clean (100) facet of the cubic polymorph of TaN (distorted structure), surface Ta atom (bonded to 5 N, and to N of the adsorbate; 0.1 Å below the adsorbate-free surface's top heavy atom) beside intact adsorbed N2O, coverage 0.65 per nm² by r2SCAN+rVV10 (remark: the thin slab distorts; the surface is metastable, as it has a lower form; at best metastable, as a reacted form is lower) → smallest bond length d(Ta–N) 2.15 Å, longest Ta–N bond length 2.67 Å, tantalum–nitrogen bond distance to the adsorbate 1.89 Å